Crystal & Symmetry & Case & Functional & Remark & VBM depth below vacuum [eV] & measured \\
\hline
wurtzite AlAs & P63mc & (10-10) surface, 10.4 Å film & LAK & - & 5.65 & AlAs (F-43m): ionisation energy 6 eV \\
t-tellurium & - & (0001) facet, thickness t = 6.0 Å & PBEsol+D3(BJ) & - & 5.47 & Te (P3121): ionisation energy 4.9 eV (sum of gap and electron affinity) \\
tetragonal lanthanum silver oxysulfide & P4/nmm, tetragonal & (100) facet, thickness t = 16.4 Å & GGA-PBEsol & - & 3.92 & - \\
MgCdTe2 & P3m1 & (11-20) surface, 6.9 Å film & PBE0@PBE & - & 6.44 & - \\
rhombohedral ordered InTe0.5Se0.5 & R3m, rhombohedral & 2D sheet, 3 monolayers & PBE+D3(BJ) & doubtful & 4.99 & - \\
chalcostibite copper antimony disulphide & - & (100) facet, thickness t = 9.0 Å & r²SCAN & - & 5.10 & CuSbS2 (Pnma): ionisation energy 4.98 eV (thermally treated, after in vacuo surface cleaning, residual Na and oxide, XPS) \\
monoclinic Cd2P3Cl & C2/c, monoclinic & (001) facet, thickness t = 11.3 Å & SCAN & - & 5.34 & - \\
orthorhombic ordered Mg0.5Zn0.5O & Pmc2_1, orthorhombic & (010) facet, thickness t = 16.8 Å & HSE06@PBE & - & 6.67 & - \\
monoclinic sodium cuprate(III) & C2/m, monoclinic & (100) facet, thickness t = 8.6 Å & GGA-PBE & - & 5.45 & - \\
hexagonal MoSeTe & P6_3mc, hexagonal & 2D sheet, 3 monolayers & r²SCAN & doubtful & 5.72 & - \\
zirconium(IV) oxide & - & (100)-oriented slab, film thickness ~10 Å & r²SCAN & - & 7.63 & - \\
monoclinic hafnium(IV) oxide & - & (010) facet, thickness t = 10.3 Å & PBE0@PBE & - & 5.24 & - \\
hexagonal caesium magnesium chloride & P6_3/mmc, hexagonal & (10-10) facet, thickness t = 12.5 Å & PBE0@PBE & - & 7.64 & - \\
molybdomenite (lead(II) selenite) & - & 2D sheet, 1L & r²SCAN & - & 6.22 & - \\
BiSbTe3 & C2/m & sheet, 1 layer & PBEsol+D3 & - & 5.00 & - \\
monoclinic Ti2Sn3S10 & C2/m, monoclinic & 2D sheet, 1L & PBE+D3(BJ) & - & 6.38 & - \\
β-cristobalite silicon(IV) oxide & I-42d, tetragonal & (110) facet, thickness t = 8.8 Å & r²SCAN & - & 8.44 & SiO2 (amorphous): ionisation energy 9.4 eV \\
SrMg2N2 & P-3m1 & (11-20) surface, 5.5 Å film & GGA-PBE & - & 3.29 & - \\
MgCdZnTe3 & P63mc & (10-10) surface, 7.7 Å film & LDA & - & 5.57 & - \\
B3 aluminium antimonide & - & (110) facet, thickness t = 11.0 Å & MS2 & - & 5.12 & ionisation energy 5.22 eV (single crystal, (110) face, 2e+17 carriers per cm³, 300 K, p-type, photoemission threshold) \\
mercury(II) telluride & - & (110)-oriented slab, t ≈ 14 Å, outermost Te atoms replaced with Se & GGA-PBE & - & 5.13 & - \\
monoclinic LiBiCl4 & C2/m, monoclinic & 2D sheet, 2 monolayers & PBE+D3(BJ) & - & 7.45 & - \\
orthorhombic aluminum(III) oxide & Pnnm, orthorhombic & (010) facet, thickness t = 14.6 Å & HSE06@PBE & - & 8.81 & - \\
rhombohedral BiInSe3 & R3m, rhombohedral & 2D sheet, 1L & PBE+D3(BJ) & doubtful & 5.69 & - \\